Simulation summary

| compound | space group | case | functional | remark | result |
|---|---|---|---|---|---|
| BiSbSe₂Te | - | 2D sheet, biaxial in-plane strain ε = +2.25% | PET-OMat-S+D3(BJ) (machine-learned potential) | - | softest optical mode frequency at q = 0 (negative if unstable) 46.87 cm-1 |
| NiI2 | - | sheet | DFT (PBEsol) | not the ground state | softest optical mode frequency at q = 0 (negative if unstable) 79.42 cm-1 |
| orthorhombic ZnCd₂S₃ | Imm2, No. 44 | under 6 GPa | DFT (PBE) | - | softest optical mode frequency at q = 0 (negative if unstable) 41.25 cm-1; ε∞ (isotropic average) 6.053; long-wavelength refractive index n∞ averaged over polarisation directions 2.460 |
| tetragonal RuHfPb₂O₆ | I4/m, No. 87 | - | MACE-MPA-0 (machine-learned potential) | - | softest optical mode frequency at q = 0 (negative if unstable) -43.63 cm-1 |
| hcp rubidium | - | - | PET-OMAD-S (machine-learned potential) | - | softest optical mode frequency at q = 0 (negative if unstable) 23.64 cm-1 |
| orthorhombic La₃Si₂N₃O₄ | Immm, No. 71 | - | MACE-MPA-0 (machine-learned potential) | - | softest optical mode frequency at q = 0 (negative if unstable) 74.76 cm-1 |
| Ag2CuAl2 | R3m | - | PET-OMat-S (machine-learned potential) | - | softest optical mode frequency at q = 0 (negative if unstable) 51.53 cm-1 |
| L12 Al₃Li | - | - | DFT (r2SCAN) | - | softest optical mode frequency at q = 0 (negative if unstable) 224.2 cm-1 |
| orthorhombic PtNiSr | Imma, No. 74 | - | SevenNet-0 (machine-learned potential) | - | softest optical mode frequency at q = 0 (negative if unstable) 60.64 cm-1 |
| hexagonal hafnium diboride | - | ε_biax = +1.6% in the (0001) plane | MACE-MPA-0 (machine-learned potential) | - | softest optical mode frequency at q = 0 (negative if unstable) 363.4 cm-1 |
| tetragonal Na₄SSe | P4/mmm, No. 123 | ε_biax = -2% in the (001) plane | PET-MAD-S 1.6 (machine-learned potential) | - | softest optical mode frequency at q = 0 (negative if unstable) 120.7 cm-1 |
| hexagonal GaB₃N₂P₂ | P6̄m2, No. 187 | - | GFN1-xTB (tight binding) | - | softest optical mode frequency at q = 0 (negative if unstable) -227.6 cm-1 |
| trigonal Al₂InP₃ | P3m1, No. 156 | ε_biax = -2.4% in the (0001) plane | DFT (PBEsol) | - | softest optical mode frequency at q = 0 (negative if unstable) 60.58 cm-1; ε∞ (isotropic average) 8.997 |
| trigonal ZnMgSSe | P3m1, No. 156 | - | DFT (LDA) | - | softest optical mode frequency at q = 0 (negative if unstable) 37.98 cm-1; ε∞ (isotropic average) 5.515; long-wavelength refractive index n∞ averaged over polarisation directions 2.349 |
| SnC2O6 | C2 | - | SevenNet-0 (machine-learned potential) | - | softest optical mode frequency at q = 0 (negative if unstable) 97.68 cm-1 |
| MoSSe | - | 2D sheet, uniaxial strain of +3.6% parallel to the shortest primitive vector | DFT (PBE) | - | softest optical mode frequency at q = 0 (negative if unstable) 195.7 cm-1 |
| tetragonal NbKO₂S | P4mm, No. 99 | ε_biax = +3% in the (001) plane | DFT (PBE) | - | softest optical mode frequency at q = 0 (negative if unstable) -177.2 cm-1; ε∞ (isotropic average) 4.950; long-wavelength refractive index n∞ averaged over polarisation directions 2.225 |
| SbI₃ (antimony triiodide) | - | 2D sheet, biaxial in-plane strain ε = -1.6% | DFT (LDA) | - | softest optical mode frequency at q = 0 (negative if unstable) 29.46 cm-1 |
| rhombohedral ZnMgSe₂ | R3m, No. 160 | - | DFT (PBEsol) | - | softest optical mode frequency at q = 0 (negative if unstable) 50.75 cm-1; ε∞ (isotropic average) 6.020; long-wavelength refractive index n∞ averaged over polarisation directions 2.454 |
| LuGa3O6 | Cm | - | SevenNet-0 (machine-learned potential) | - | softest optical mode frequency at q = 0 (negative if unstable) 68.17 cm-1 |
| hexagonal WTiHfC | P6̄m2, No. 187 | - | MACE-MPA-0 (machine-learned potential) | - | softest optical mode frequency at q = 0 (negative if unstable) 34.72 cm-1 |
| tetragonal Cd₅S₂Se₂Te | I4̄m2, No. 119 | -4.5% uniaxial deformation along [001], cell otherwise fixed | Stillinger-Weber (force field) | - | softest optical mode frequency at q = 0 (negative if unstable) 54.97 cm-1 |
| Ag2Cd | I4/mmm | -1.5% biaxial strain in the (001) plane | DFT (PBEsol) | - | softest optical mode frequency at q = 0 (negative if unstable) 129.3 cm-1 |
| MgTiO3 | Pm-3m | - | rigid-ion Morse (force field) | - | softest optical mode frequency at q = 0 (negative if unstable) -167.8 cm-1 |